Crystal; Space group; System; expt.; Theory; Remark; Electron effective mass [m_0]
β-quartz silicon(IV) oxide; -; (10-10) plane strained biaxially by +1.5%, remaining dimensions unchanged; SiO2 (amorphous): electron mass 0.5 m_e (film, tunnelling effective mass, thermally grown thin oxide, Fowler-Nordheim tunnelling); SCAN; -; 0.51
SnZrMg4O8; No. 10; (001) plane strained biaxially by +4.5%, remaining dimensions unchanged; -; DFT-r2SCAN; -; 0.41
BiScO3; R3c; -0.5% biaxial strain in the (0001) plane; -; LDA+SOC; -; 0.82
Ag2Li3F5; No. 71; -1.6% (001) biaxial strain; -; DFT-r2SCAN; -; 0.96
Mo4S6SeTe; Pm; -; -; GFN1-xTB (tight binding); doubtful: it relaxed to a cell whose proportions differ from the given one's by over 8%; 0.85
Re2AuNaO8; No. 82; P = 1.5 GPa; -; DFT-r2SCAN; -; 0.84
bismuth(III) oxyiodide (BiOI); No. 62; -; -; r2SCAN+D3(BJ); -; 0.49
SnMgO2; -; sheet, -2% biaxial strain in its plane; -; DFT (LDA); doubtful: it relaxed to a cell whose proportions differ from the given one's by over 8%; 0.60
ditantalum pentoxide (Ta2O5); No. 65; -; -; DFT (LDA); doubtful; 0.38
AlGa2As3; No. 44; +1.6% [010] uniaxial strain; -; PBE+D3; -; 0.05
titanium(IV) oxide (TiO2); No. 180; -; TiO2 (anatase, I41/amd): electron mass 1 m_e (single crystal); TPSS; -; 1.18
SnSi5Ge6; No. 5; +3% [010] uniaxial strain; -; AM05; doubtful; 0.26
PdZnP4; Pc; -2% uniaxial strain along [001]; -; DFT-PBE; -; 0.29
aluminum(III) oxide (Al2O3); No. 58; P = 8 GPa; -; DFT-r2SCAN; -; 0.40
dipotassium disulfide (KS); No. 194; -; -; BLYP; -; 0.61
hafnium(IV) silicate (HfSiO4); No. 65; +3% [010]/[100] shear strain; -; SCAN; -; 0.56